DFT results

We ran PBE+U on Ca3Ru2MnO9 (P1) and found that its largest single-site spin moment (m_max) is 4.430 Bohr magnetons.

When EuIn2As2 (P63/mmc) (+2% uniaxial strain along [1-100]) is calculated with r2SCAN, the largest single-site spin moment (m_max) is 6.835 Bohr magnetons.

We ran r2SCAN on Rb5Mn2FeO6 (I-42d) and found that its largest single-site spin moment (m_max) is 4.230 Bohr magnetons.

When nickelous oxide (NiO) (R-3m) is calculated with PBEsol+U, the largest single-site spin moment (m_max) is 1.649 Bohr magnetons. When it is measured, the ordered moment is 2 μB (rhombohedral, for Ni, neutron diffraction).

When EuPdGa3 (Cmcm) is calculated with PBE+U, the largest single-site spin moment (m_max) is 6.720 Bohr magnetons.

We ran TPSS on CuFeTa2O7 (C2) and found that its largest single-site spin moment (m_max) is 3.905 Bohr magnetons.

We ran LDA on BaCo2AsPO8 (R3) (-3% biaxial strain in the (0001) plane, other dimensions held) and found that its largest single-site spin moment (m_max) is 2.539 Bohr magnetons.

When caesium hexachlororuthenate(IV) (Cs2RuCl6) (Fm-3m) (+1.5% uniaxial strain along [001], other dimensions held) is calculated with PBE, the largest single-site spin moment (m_max) is 1.346 Bohr magnetons.

When Na3Cr6O13 (C2/m) is calculated with r2SCAN, the largest single-site spin moment (m_max) is 2.560 Bohr magnetons.

We ran r2SCAN on Pb2ZnV2O8 (Cmce) and found that its largest single-site spin moment (m_max) is 0.000 Bohr magnetons.

We ran PBE+U on Li2AgMnO3 (P42/mnm) and found that its largest single-site spin moment (m_max) is 3.710 Bohr magnetons.

When Cs3Mn2ZnF9 (P63/mmc) is calculated with PBE+U, the largest single-site spin moment (m_max) is 4.670 Bohr magnetons.